Computed values

## O2* dissociation to 2 O* on PF3/Ru(0001) at a coverage of 2.9 PF3/nm², lateral cell area: 1.02 nm²
harmonic transition-state theory on optB88-vdW//rev-vdW-DF2 results
remark: the same calculation in rev-vdW-DF2 missed its lab check on clean surfaces' barriers; any barrier to entering the layer is left out; the saddle is mainly another motion than the bond's breaking
log10 of the reaction probability per collision from the gas (300 °C, if the layer doesn't block it): 0.0